compound, space group, system, theory, remark, substitution energy [eV]
ordered Ge0.75Si0.25, "P3m1, #156", "Ga replacing Ge (Ga_Ge) (site 2 of 6), 1 in every 24 substituted", PET-OMat-S (machine-learned potential), -, 0.26
β-MoSi2, "P6222, #180", "Bi replacing Si (Bi_Si), 1 in every 18 substituted", TPSS, doubtful: it includes the strain energy of another functional's geometry, 4.63
W4S7Se, P3m1, "I substituting for S (site 1 of 7), 1 in 28", DFT-PBE, doubtful: it includes the strain energy of another functional's geometry, 2.64
CSi, "I-4m2, #119", "B replacing C (B_C), +1% biaxial strain in the (001) plane, 1/16 doping", DFT (LDA), doubtful: it includes the strain energy of another functional's geometry, 2.10
Ca3NSb, "Pm-3m, #221", "Se replacing Sb (Se_Sb), 1 in every 7 substituted", SevenNet-l3i5 (machine-learned potential), -, -0.66
O4TiZn2, "P4322, #95", "Bi replacing Ti (Bi_Ti), 1 in every 4 substituted", DFT (LDA), doubtful: it includes the strain energy of another functional's geometry, 8.15
GeSb2Te4, R-3m, "Ga substituting for Ge, 1 in 4", TPSS, doubtful: it includes the strain energy of another functional's geometry, -0.25
ordered Mg0.5Zn0.5O, "P3m1, #156", "Al replacing Zn (Al_Zn) (site 3 of 3), 1 in every 9 substituted", DFT-PBEsol, doubtful, -2.75
ordered Ga0.25Al0.75N, "Pm, #6", "Mg replacing Al (Mg_Al) (site 1 of 3), 1 in every 12 substituted", DFT (r2SCAN), -, 3.55
InN, -, "Ge replacing In (Ge_In), 1 in every 18 substituted", DFT-PBEsol, -, -0.33
W2S3Se, P3m1, "Fe substituting for W (next to 6 S), under +1% of biaxial strain in the (0001) plane, 1 in 8", r²SCAN+rVV10, -, 3.01
R8 Ge, "R-3, #148", "substitutional B (B_Ge) (site 2 of 2), 1 in every 32 substituted", DFT-PBE, doubtful: it includes the strain energy of another functional's geometry, 1.24
D03 AlCu3, "Fm-3m, #225", "Pt replacing Cu (Pt_Cu) (next to 4 Al and 4 Cu), 1 in every 24 substituted", DFT (LDA), -, -1.12
ordered Sc0.5In0.5N, "P2/m, #10", "O replacing N (O_N) (site 3 of 4), 1 in every 12 substituted", SevenNet-0 (machine-learned potential), -, -2.10
Al3AsGaPSb2, "Pm, #6", "Te replacing Sb (Te_Sb) (next to 4 Al), 1 in every 8 substituted", vdW-DF-cx, doubtful: it includes the strain energy of another functional's geometry, 0.21
S2Ta, -, "Bi replacing Ta (Bi_Ta) in a sheet, 1 in every 12 substituted", DFT-PBEsol, doubtful, 3.69
C2MoSi, "P63mc, #186", "As replacing C (As_C) (next to 3 Mo and 1 Si), 1 in every 16 substituted", DFT (r2SCAN), -, -0.42
CCaNa4S, "P-6m2, #187", "As replacing S (As_S), 1 in every 4 substituted", DFT (LDA), doubtful: it includes the strain energy of another functional's geometry, 2.41
MoN3Nb2, "P-6m2, #187", "B replacing N (B_N) (next to 3 Mo and 3 Nb), 1 in every 12 substituted", DFT-PBEsol, -, 0.50
ScGaAlN3, P3m1, "Cd substituting for Ga (site 2 of 2), 1 in 6", DFT (LDA), doubtful: it includes the strain energy of another functional's geometry, 3.66
AgBr2Cs, "P21/m, #11", "Te replacing Br (Te_Br) (4-fold site), 1 in every 16 substituted", BLYP, doubtful: it includes the strain energy of another functional's geometry, 1.83
CaGe2, "P-3m1, #164", "Ti replacing Ca (Ti_Ca), 1 in every 9 substituted", DFT-PBE, doubtful, 1.52
ordered In0.5Ga0.5Se, "R3m, #160", "P replacing Se (P_Se) (next to 3 In), 1 in every 14 substituted", PBEsol+D3, doubtful: it includes the strain energy of another functional's geometry, 1.52
GeSSe3Sn, "P3m1, #156", "Bi replacing Sn (Bi_Sn), -1.6% biaxial strain in the (0001) plane, 1/4 doping", DFT-PBE, doubtful: it includes the strain energy of another functional's geometry, 1.27
La3Y, "P63/mmc, #194", "Lu replacing Y (Lu_Y), 1 in every 6 substituted", SevenNet-0 (machine-learned potential), -, 0.04
As2CdSn, "R-3m, #166", "Al replacing Cd (Al_Cd), 1 in every 7 substituted", RPBE, doubtful: it includes the strain energy of another functional's geometry, -0.51
Al3B5N8, Cm, "Zn substituting for Al (site 1 of 3), 1 in 6", SevenNet-0 (machine-learned potential), -, 3.96
Ge2SiN4, P21/m, "Bi substituting for Ge (site 2 of 2), 1 in 8", PBEsol+D3(BJ), doubtful: it includes the strain energy of another functional's geometry, 5.30
HfSSe3Sn, "P3m1, #156", "Br replacing S (Br_S), 1 in every 4 substituted", PET-OMat-S+D3(BJ) (machine-learned potential), -, -0.21
A15 InNb3, -, "Cd replacing In (Cd_In), 1 in every 8 substituted", DFT-PBEsol, -, 0.74
AlMgO4Sc, "R3m, #160", "Cd replacing Al (Cd_Al), 1 in every 4 substituted", DFT-PBE, -, 6.86
GeSi2N4, I-42d, "Al substituting for Si, 1 in 8", SevenNet-l3i5 (machine-learned potential), -, 0.66